| Crystal | Space group | Case | Functional | Remark | Surface energy σ [J/m^2] | experiment |
|---|---|---|---|---|---|---|
| TiSi3C4 | P3m1, No. 156 | (11-20) surface plane, slab thickness = 7.8 Å | LDA | doubtful: it includes the strain energy of another functional's geometry | 2.50 | - |
| AlScO3 | C2/m, No. 12 | (100) surface plane, slab thickness = 6.2 Å | SevenNet-l3i5 (machine-learned potential) | - | 0.51 | - |
| TaLiO3 | Cmcm, No. 63 | (100) surface plane, slab thickness = 6.6 Å | GGA-PBEsol | - | 0.14 | - |
| ordered In0.6Al0.4P | I-4m2, No. 119 | (100) surface plane, slab thickness = 6.1 Å | GGA-PBE | doubtful: it includes the strain energy of another functional's geometry | 0.74 | - |
| InScYN3 | Imm2, No. 44 | (010) surface plane, slab thickness = 7.1 Å | PET-OMAD-S (machine-learned potential) | - | 1.01 | - |
| C49 TiSi2 | Cmcm | (100) surface, 7.1 Å film | GGA-PBE | - | 1.96 | - |
| Mn2LaGe2 | I4/mmm, No. 139 | (101) surface plane, slab thickness = 7.6 Å | MACE-MPA-0 (machine-learned potential) | - | 1.17 | - |
| PtPd5Si3 | Amm2 | (010) surface, 11.2 Å film | GGA-PBE | - | 1.38 | - |
| PbSnSSe | R3m | (11-20) surface, 8.5 Å film | optB88-vdW | doubtful: it includes the strain energy of another functional's geometry | 0.41 | - |
| TiSiGe | F222 | (110) surface, 4.3 Å film | GGA-PBE | - | 1.64 | - |
| Ni2FeMn | Pmmm, No. 47 | (110) surface plane, slab thickness = 4.0 Å | SevenNet-0 (machine-learned potential) | not the ground state | 1.46 | - |
| AgCo | P-6m2, No. 187 | (11-20) surface plane, slab thickness = 8.1 Å | RPBE | doubtful: it includes the strain energy of another functional's geometry | 0.70 | - |
| wurtzite HgTe | P63mc, No. 186 | (10-10) surface plane, slab thickness = 16.0 Å | PET-MAD-S 1.6 (machine-learned potential) | - | 0.16 | - |
| Ni4PtFe5 | P4/mmm, No. 123 | (110) surface plane, slab thickness = 5.4 Å | GGA-PBEsol | - | 2.61 | - |
| ordered W0.8Mo0.2 | R-3m, No. 166 | (0001) surface plane, slab thickness = 18.2 Å | EAM (force field) | - | 3.34 | - |
| Ni2CoSi6 | Immm, No. 71 | (100) surface plane, slab thickness = 5.6 Å | LDA | - | 1.84 | - |
| CoVSi | F-43m, No. 216 | (110) surface plane, slab thickness = 5.7 Å | r²SCAN | - | 2.96 | - |
| GaIn2Sb3 | Imm2, No. 44 | (010) surface plane, slab thickness = 13.5 Å | r2SCAN+rVV10 | doubtful: it includes the strain energy of another functional's geometry | 0.58 | - |
| MoCoNiCu | I-4m2 | (100) surface, 5.4 Å film | GGA-PBE | - | 2.46 | - |
| fcc Hf | - | (110) surface plane, slab thickness = 4.7 Å | GGA-PBEsol | - | 1.94 | - |
| Al4CuPt | I422, No. 97 | (100) surface plane, slab thickness = 12.3 Å | PET-OMat-S (machine-learned potential) | - | 1.24 | - |
| wurtzite GaN | P63mc, No. 186 | (10-10) surface plane, slab thickness = 8.3 Å | MACE-MPA-0 (machine-learned potential) | - | 1.49 | - |
| Ag | Fm-3m | (001) surface, 8.3 Å film | GGA-PBEsol | doubtful: it includes the strain energy of another functional's geometry | 1.09 | Ag (Fm-3m): mean surface energy 1.13 J/m² (solid-vapor interface) |
| akimotoite (MgSiO3) | R-3, No. 148 | (0001) surface plane, slab thickness = 9.1 Å | TPSS | doubtful: it includes the strain energy of another functional's geometry | 1.02 | - |